DFT results

With rVV10, we obtain for monoclinic V2HfS2Se3Te (space group Cm) a DOS within ~0.4 eV of E_F of 0.516 states/eV per atom, a DOS spin polarization near E_F of 33.69 %, a maximum site-projected spin moment of 0.981 Bohr magnetons and an energy relative to the composition-weighted average of Hf3S2Se3Te and V3S2Se3Te in their Cm forms of 32.08 meV per atom. Calculations on orthorhombic In9MoNb2 (space group Fmmm) with r²SCAN yield a DOS within ~0.4 eV of E_F of 0.307 states/eV per atom, a DOS spin polarization near E_F of 34.93 %, a highest phonon frequency at q = 0 for the cell used in the calculation of 190.1 cm-1, a maximum site-projected spin moment of 0.903 Bohr magnetons and an energy relative to the composition-weighted average of MoIn3 and NbIn3 in their I4/mmm forms of 13.06 meV per atom. Calculations on trigonal Nb5TaS6 (space group P-31m) with PBEsol yield a DOS within ~0.4 eV of E_F of 0.595 states/eV per atom. With AM05, we obtain for rhombohedral FeMoCr2 (space group R-3m) a DOS within ~0.4 eV of E_F of 1.233 states/eV per atom and a maximum site-projected spin moment of 1.836 Bohr magnetons. Calculations on trigonal MoHfN2 (space group P312) with HSE06 yield a DOS within ~0.4 eV of E_F of 0.237 states/eV per atom. With optB88-vdW, we obtain for Ba2ZnCd3Al2Si2 (space group C2) a DOS within ~0.4 eV of E_F of 0.314 states/eV per atom. Calculations on rhombohedral platinum trifluoride (space group R-3c) with AM05 yield a DOS within ~0.4 eV of E_F of 0.542 states/eV per atom. Calculations on monoclinic NbTaZrHfGe2 (space group C2/c) with PBEsol yield a DOS within ~0.4 eV of E_F of 0.498 states/eV per atom, a VRH shear modulus G of 68.76 GPa, a Young's modulus (Voigt–Reuss–Hill average) of 180.6 GPa, a highest phonon frequency at q = 0 for the cell used in the calculation of 280.6 cm-1, an energy relative to the composition-weighted average of Zr2TaNbGe2 and Hf2TaNbGe2 in their Immm forms of 0.387 meV per atom and a VRH Poisson's ratio of 0.314. Calculations on monoclinic Ga4VTa3 (space group Cm) with r2SCAN+rVV10+SOC yield a DOS within ~0.4 eV of E_F of 0.354 states/eV per atom. Calculations on monoclinic Ga2AlZn6V3 (space group C2/m) with v2-sregTM yield a DOS within ~0.4 eV of E_F of 0.361 states/eV per atom. With WC, we obtain for tetragonal RhIrCr2 (space group P4/mmm) a DOS within ~0.4 eV of E_F of 1.088 states/eV per atom. With PBEsol, we obtain for RuTiAl (space group I4mm) (remark: doubtful: it relaxed to a cell whose proportions differ from the given one's by over 8%) a DOS within ~0.4 eV of E_F of 0.824 states/eV per atom, a DOS spin polarization near E_F of 2.42 %, a highest phonon frequency at q = 0 for the cell used in the calculation of 386.6 cm-1, a maximum site-projected spin moment of 0.390 Bohr magnetons and an energy relative to the composition-weighted average of RuAl2 and RuTi2 in their I4/mmm forms of 2.855 meV per atom. With PBEsol, we obtain for Mo2RuIr5Al4 (space group I4/mmm) (-1.6% uniaxial strain along [100]) a DOS within ~0.4 eV of E_F of 0.326 states/eV per atom, a strain energy of 3.924 meV per atom and a uniaxial stress σ (positive in tension) of -5.765 GPa. With OFR2, we obtain for δ-molybdenum mononitride (space group P63mc) a DOS within ~0.4 eV of E_F of 0.395 states/eV per atom. Calculations on ZrSi2 (space group P21/m) with r2SCAN+SOC yield a DOS within ~0.4 eV of E_F of 0.269 states/eV per atom. With r2SCAN+D3(BJ)-ATM, we obtain for trigonal Ti4S5Te3 (space group P3m1) (+2.4% [11-20] uniaxial strain, lateral dimensions fixed) a DOS within ~0.4 eV of E_F of 0.486 states/eV per atom, a strain energy of 3.960 meV per atom and a uniaxial stress σ (positive in tension) of 2.461 GPa. With r2SCAN-L, we obtain for monoclinic Ir6TiHfSc4 (space group C2/m) (+1% (100) biaxial strain) a DOS within ~0.4 eV of E_F of 0.485 states/eV per atom. Calculations on cubic In2Ni (space group Fm-3m) with PBEsol (remark: doubtful) yield a DOS within ~0.4 eV of E_F of 0.406 states/eV per atom. With HSE06, we obtain for monoclinic Al3Cu2CoCa3Sr3 (space group Cm) (at 0.5 GPa) a DOS within ~0.4 eV of E_F of 0.711 states/eV per atom. Calculations on trigonal MoTi3Hf2N6 (space group P-3m1) with r²SCAN yield a DOS within ~0.4 eV of E_F of 0.480 states/eV per atom. With rev-vdW-DF2, we obtain for monoclinic Ga2Pd2NbZr (space group Pm) a DOS within ~0.4 eV of E_F of 0.574 states/eV per atom. With PBEsol+SOC, we obtain for tetragonal PtMnO4 (space group I41md) (remark: not the ground state) a DOS within ~0.4 eV of E_F of 0.372 states/eV per atom, a maximum site-projected spin moment of 2.594 Bohr magnetons and a largest orbital moment magnitude on any atom of 0.017 Bohr magnetons. With r²SCAN, we obtain for cubic Sn8PtHg3 (space group Pm-3m) (fixed Zn3PtSn8 cell) (remark: doubtful) a DOS within ~0.4 eV of E_F of 0.478 states/eV per atom. Calculations on orthorhombic In3SbS2 (space group Fmmm) with r²SCAN yield a DOS within ~0.4 eV of E_F of 0.292 states/eV per atom and a highest phonon frequency at q = 0 for the cell used in the calculation of 250.6 cm-1. Calculations on Y6In2GaP3 (space group C2/m) (+1% biaxial strain in the (010) plane) with r2SCAN+SOC yield a DOS within ~0.4 eV of E_F of 0.441 states/eV per atom, a strain energy of 1.995 meV per atom and a mean in-plane stress σ_∥ (positive = tensile) of 1.238 GPa. Calculations on tetragonal Zn2Ni3W (space group P4/mmm) with PBEsol yield a DOS within ~0.4 eV of E_F of 0.533 states/eV per atom. With r²SCAN, we obtain for cubic AlWSrBaO6 (space group F-43m) a DOS within ~0.4 eV of E_F of 0.447 states/eV per atom, a highest phonon frequency at q = 0 for the cell used in the calculation of 814.2 cm-1 and an energy relative to the composition-weighted average of Ba2WAlO6 and Sr2WAlO6 in their Fm-3m forms of 9.112 meV per atom. With PBEsol, we obtain for Zr4SiGe (space group I422) a DOS within ~0.4 eV of E_F of 0.575 states/eV per atom, a highest phonon frequency at q = 0 for the cell used in the calculation of 325.1 cm-1 and an energy relative to the composition-weighted average of Zr2Si and Zr2Ge in their I4/mcm forms of 2.696 meV per atom. With TM, we obtain for monoclinic Cu5Co (space group P2/m) a DOS within ~0.4 eV of E_F of 0.627 states/eV per atom, a DOS spin polarization near E_F of -48.37 % and a maximum site-projected spin moment of 1.522 Bohr magnetons. With N12, we obtain for monoclinic Al2Co2Si (space group C2/m) a DOS within ~0.4 eV of E_F of 0.583 states/eV per atom. Calculations on cubic Zr3As4 (space group I-43d) with rSCAN yield a DOS within ~0.4 eV of E_F of 0.214 states/eV per atom. Calculations on Hf2Pt2Se7Te (space group Pm) with r2SCAN+rVV10 yield a DOS within ~0.4 eV of E_F of 0.167 states/eV per atom.